Simulation summary

With DFT (r2SCAN), we obtain for a Ga atom (with a share of the trapped electrons; neighbours O at 1.86, 1.87 and 1.92 Å; nearest metal Ga at 2.63 Å; 1.62 Å from the defect) at an O vacancy (charge 0; the missing O was bonded to 2 Ga and 1 Zn; nearest metals Ga at 1.5 Å, Ga at 1.6 Å, Zn at 2.3 Å, Zn at 3.3 Å and Ga at 3.6 Å) in amorphous Ga-Zn oxide (Ga:Zn = 1:1) (remark: a learned potential made the glass) an additional s electron count in the atom's sphere compared with its defect-free value of 0.07.

Calculations on the recoil ejection of Hf from the surface of hydroxylated monoclinic HfO₂(-111) surface (terminal OH 2.3 nm⁻², bridging OH 2.3 nm⁻²) after OH-to-Br substitution of 0.8 nm⁻² (kick along the outward normal to the Hf atom, which has 6 Hf-O and 1 Hf-Br bonds to the surface and lies 2.12 Å below the highest atom, 1.31 nm² cell at 0 K) with r²SCAN+rVV10 on r²SCAN geometries (remark: not checked against measurements) yield an unrelaxed removal energy of neutral Hf (all atoms fixed) of 25.14 eV.

Calculations on β-Si₃N₄(0001) with 6.0 OH and 6.0 NH per nm², after Br-for-OH exchange at 6.0 per nm² (1.50 nm² cell) with r²SCAN+rVV10 (remark: the starting surface has a lower form) yield an initial-state mean Bader charge of the surface silicon atoms that go on to bond 1 added Br of 3.25 e, an avg. Bader partial charge, surface Si carrying 1 added Br, after modification of 3.13 e, an average initial length of the Si–N back bonds left unbroken by the modification, for surface Si atoms that bond to 1 added Br of 1.724 Å and a mean Si–N back-bond length after modification, intact back bonds of surface Si bonded to 1 added Br of 1.709 Å.

With DFT (r2SCAN), we obtain for a Zn atom (bonded to 5 O; 2.18 Å from the defect) at an O vacancy holding two H (charge +2; as one H on metal and a hydroxyl; the missing O was bonded to 1 In, 1 Ga and 1 Zn; nearest metals Ga at 2.0 Å, In at 2.2 Å, Zn at 2.2 Å, Ga at 3.2 Å and Ga at 3.8 Å) in amorphous In-Ga-Zn oxide (In:Ga:Zn = 1:4:1) (remark: not checked against measurements; a learned potential made the glass; without the cell's charged background, about 0.2 eV higher per unit of positive charge; with the core hole its sign may differ) a Zn 1s BE shift (initial state only) vs. mean Zn BE of the defect-free film of 0.51 eV and an initial-state contribution to the Zn 1s binding energy shift, referenced to the same atom with no defect present of 0.62 eV.

Calculations on Ti on the Mg site neighboring Ga on the Mg site in MgO (magnesium oxide) (charge 0, spin 1/2, about C2v symmetry, nucleus: O with 1 Ga at 2.08 Å and 5 Mg at 2.12 to 2.15 Å, 4.35 Å from the atom with the most spin, mean of 2 alike) with r²SCAN on HSE06 geometries (remark: this charge is never the stable one) yield a ¹⁷O C_Q of -1.93 MHz and a net spin within the atom's Voronoi cell of -0.012 electrons.

With hybrid DFT (HSE06), we obtain for H at an interstitial site in amorphous In-Sn oxide (In:Sn = 9:1 at. ratio) (153-atom sample no. 3, Fermi level at the conduction band minimum, against ½H2) (remark: a learned potential made the glass; the activation energy is too high, to judge by measurements on In-Ga-Zn oxides) a ΔE_f(min) + ΔE_m(long-range) for charge state +1 of -0.24 eV.

Calculations on (001) cleavage through a layer of substitutional Sb on Si sites in MoSi₂ (molybdenum disilicide) (space group I4/mmm) (C11b structure, 2.44 Sb per nm² or 1 per 4 primitive cells of the plane, neutral cell, cut between atomic planes 1.33 Å apart, with Si outermost on both sides, with Sb on the relaxed surface after cleaving) with DFT (r2SCAN) yield a workfunction (of the face with Sb) of 4.28 eV.

Calculations on an O atom (bonded to 1 In and 2 Ga; 3.37 Å from the defect) at interstitial H (charge -1; as a hydroxyl; nearest metals Ga at 2.5 Å, In at 2.6 Å, Ga at 2.8 Å, In at 2.9 Å and Ga at 2.9 Å) in amorphous In-Ga-O with In:Ga = 1:2 with DFT (r2SCAN) (remark: not checked against measurements; a learned potential made the glass; metals trap two of the electrons, and in HSE06 such forms are almost never as stable as charge +1; includes a lasting rearrangement of the glass; without the cell's charged background, about 0.2 eV higher per unit of positive charge; with the core hole its sign may differ) yield an O 1s BE shift (initial state only) vs. mean O BE of the defect-free film of 0.73 eV and an initial-state contribution to the O 1s binding energy shift, referenced to the same atom with no defect present of 0.21 eV.